Simulation summary

formula; space group; case; functional; remark; result
NaMnTe2; P3121; -; r2SCAN; -; volume 28 Å³ per atom
Zr2SnC MAX phase; -; -; r2SCAN; -; volume 18 Å³ per atom
Lu3Zr3B2S4; P-3m1; no spin; PBE; -; "shear modulus 70 GPa; Young's modulus 175 GPa"
monoclinic La2CuPtO6; P21/c, no. 14; -; r2SCAN; -; volume 13 Å³ per atom
orthorhombic GdBO3; Pnma, no. 62; -; r2SCAN+rVV10; -; formation energy -3.3 eV per atom
LiNiCoF6; Cmmm; -; r2SCAN+U; -; formation energy -2.4 eV per atom
monoclinic LiCr2F6; Pc, no. 7; transition: Curie; r2SCAN fit to orders; -; "Curie-Weiss temperature by the fit to orders 165 K; magnon bandwidth by the fit to orders 53 meV; spin-wave stiffness by the fit to orders 31 meV Å²"
rhombohedral Li2TaNbO6; R3, no. 146; -; PBE; -; formation energy -2.6 eV per atom
rhombohedral Sc3AlHf3O12; R3, no. 146; -; PBE; -; formation energy -3.4 eV per atom
orthorhombic YPaW2N6; Imm2, no. 44; -; r2SCAN; -; "shear modulus 108.3 GPa; Young's modulus 286 GPa"
tetragonal BaPdF4; I4/mcm, no. 140; -; r2SCAN; -; volume 17 Å³ per atom
triclinic H2S3Cl3F3; P1, no. 1; -; r2SCAN+rVV10; -; "density 2.15 g/cm³; cohesive energy 2.72 eV/atom"
orthorhombic Rb3FeCl5; Cmcm, no. 63; -; r2SCAN+rVV10; -; formation energy -1.9 eV per atom
cubic Na2InSb; Fm-3m, no. 225; -; r2SCAN; -; "shear modulus 20.9 GPa; Young's modulus 50 GPa"
monoclinic LiCo3Ge2O8; C2/m, no. 12; -; r2SCAN+U; -; density 5.44 g/cm³
monoclinic Cs2Ag2F9; C2/m, no. 12; -; r2SCAN; -; formation energy -1.7 eV per atom
Ba2MnPt3; P63/mmc; -; r2SCAN+rVV10; -; "density 11.73 g/cm³; energy above competing phases 145 meV/atom; cohesive energy 5.05 eV/atom; states at Fermi level 0.48 per eV per atom"
tetragonal Na3Mn2NiAs3; P4/nmm, no. 129; -; r2SCAN; -; calculated band gap 0.0 eV
trigonal La2UC2; P-3m1, no. 164; -; r2SCAN+rVV10; -; formation energy -0.2 eV per atom
monoclinic MnAl2SiO6; C2, no. 5; -; r2SCAN+U; -; magnetic moment 0.0 μB per atom
tetragonal Ba2MnZn2As2O2; I4/mmm, no. 139; -; r2SCAN; the magnetic order is undecided; magnetic moment 0.0 μB per atom
orthorhombic Li2CoSiO4; Pmn21, no. 31; -; r2SCAN+U; -; "spin polarisation of a current along its best direction 0.0 %; largest altermagnetic splitting 0.00 eV; mean altermagnetic splitting 0.000 eV; lead of the best altermagnetic order over the best other -5.1 meV per magnetic atom"
rhombohedral RbInO2; R-3m, no. 166; -; HSE06; -; volume 15 Å³ per atom
tetragonal EuOs4B4; P42/nmc, no. 137; -; PBE; -; calculated band gap 0.0 eV
orthorhombic Cr2Se2Br; Pnma, no. 62; -; r2SCAN; -; volume 22 Å³ per atom
orthorhombic V2RuB2; Cmmm, no. 65; -; r2SCAN; -; formation energy -0.7 eV per atom
cubic NaPb2IO6; Fm-3m, no. 225; -; r2SCAN; -; volume 14 Å³ per atom
cubic KCa3SiCl3; Pm-3m, no. 221; -; HSEsol; -; calculated band gap 0.9 eV
orthorhombic CsEuZnO3; Cmcm, no. 63; -; r2SCAN; the magnetic order is undecided; magnetic moment 1.0 μB per atom
montroydite (HgO); Pnma; -; QSGW; -; least direct gap by QSGW 3.55 eV
orthorhombic Cs2LiPO4; Cmc21, no. 36; -; HSE06; -; calculated least direct gap 6.29 eV
orthorhombic K3NbSe4; Cmc21, no. 36; -; PBE; -; volume 34 Å³ per atom